First-principles data

[PET-OMat-S+D3(BJ) (machine-learned potential)] rhombohedral GaAl3AsSb3 (R3m), uniaxial strain ε = +1.5% along [1-100]: cell volume per atom = 27.6 Å³ per atom
[AM05] trigonal Mg6IrRh2 (P-3m1): cell volume per atom = 16.4 Å³ per atom